DFT results

Task: estimate the r2SCAN+rVV10 result for gadolinium-doped wurtzite Al<sub>0.75</sub>Sc<sub>0.25</sub>N (2.08% of cation sites) (σ = 0, single SQS configuration, Al<sub>35</sub>Sc<sub>12</sub>GdN<sub>48</sub>).
Answer: effective coordination number of Al 4.0, mean bond length of Al 1.904 Å, effective coordination number of Sc 4.0, mean bond length of Sc 2.075 Å, effective coordination number of Gd 4.0 and mean bond length of Gd 2.214 Å

Task: estimate the r2SCAN result for an O atom (bonded to 3 In and 1 Ga; to 2 In and 1 Ga without the defect; 2.49 Å from the defect) at interstitial H (charge -1; as H on metal; nearest metals Zn at 1.8 Å, In at 2.0 Å, In at 2.1 Å, Zn at 3.2 Å and In at 3.3 Å) in amorphous In-Ga-Zn-O (In:Ga:Zn = 10:1:1) (remark: not checked against measurements; a learned potential made the glass; usually not the lowest form at this charge; without the cell's charged background, about 0.2 eV higher per unit of positive charge; with the core hole its sign may differ).
Answer: initial-state O 1s binding-energy shift (relative to its element's mean in the defect-free film) -0.39 eV and initial-state O 1s binding-energy shift (relative to the same atom without the defect) -0.03 eV